Computed values

XeF$_2$ adsorbed at the hydroxylated (111) facet of bixbyite-structured Y$_2$O$_3$ bearing 3.1 bridging OH groups per nm², undissociated, 0.52 molecules/nm² by HSE06-D3//r²SCAN+rVV10 (remark: not checked against measurements; at best metastable, as a reacted form is lower in r2SCAN+rVV10) => adsorption energy (negative if bound) -0.63 eV
clean W(110) surface, MoCl5 adsorbed on a full inhibitor layer of 1,2,4-triazole (bound by triazole → C2H3N3*; 2.7 per nm²), 1.48 nm² periodic slab, gas held at 10 Pa by transition-state theory on optB88-vdW//r²SCAN+rVV10 (remark: not checked against measurements; the inhibitors move aside, over an unknown barrier; with estimated vibrations) => log10 of the equilibrium fractional coverage by the intact molecule, ignoring reactions (400 °C) 0.0
a Si dangling bond (backed by three O) near the interface of SiO2 on Si(001) under 1.5% biaxial tension, 3.6 Å into the amorphous SiO2 from interface 2 by HISS (remark: one site in one model; shallow levels aren't counted) => stable charge with the Fermi level at the VBM of Si 1 e, stable charge with the Fermi level at the CBM of Si 0.00 e
gaseous BH2(thf), name: dihydrido(tetrahydrofuran)boron by ωB97M-V//ωB97X-D3(BJ) (remark: not checked against measurements; the ion is at best metastable; a ground state's spin is unsure) => adiabatic electron affinity (the anion is in loosely held pieces) -0.47 eV